Lu3Al5O12 [Ia-3d], Ti substituting for Lu, 1 in 12
functional: r2SCAN
substitution energy: 2.83 eV